First-principles data

strontium thorate (space group R3c)
functional: r²SCAN
minimum principal converse piezoelectric coefficient d with the field along the polar axis: -2.8 pC/N
highest piezoelectric coupling k² for thickness-shear vibration: 1.9 %
largest thin-film transverse piezoelectric coefficient e31,f: 0.63 C m⁻²
highest thin-film figure of merit for energy harvesting (e31,f²/ε): 2.6 GPa